Computed values

## TaRh2 (space group C2/m)
HISS results
theoretical band gap: 0.00 eV

## NiZrGe (space group P4/nmm), (001) surface, 12.8 Å thin film
HSEsol results
theoretical band gap: 0.00 eV

## SrSiV2O8 (space group P-3), (10-10) surface, 9.2 Å thin film
HISS results
theoretical band gap: 5.44 eV

## In2Ga2STe3 (space group R3m), (11-20) surface, 6.2 Å film
HISS results
theoretical band gap: 0.86 eV

## Cd2Mg2SeTe3 (space group Pm)
vdW-DF3-opt2 results
theoretical band gap: 1.20 eV

## AuScBa (space group P4/nmm)
HSE06 results
theoretical band gap: 0.00 eV

## Al2ZnSeTe3 (space group P1)
PBEsol+D3(BJ) results
theoretical band gap: 1.55 eV

## Mn12Ge2SnSi (space group Fm-3)
HSE06 results
theoretical band gap: 0.00 eV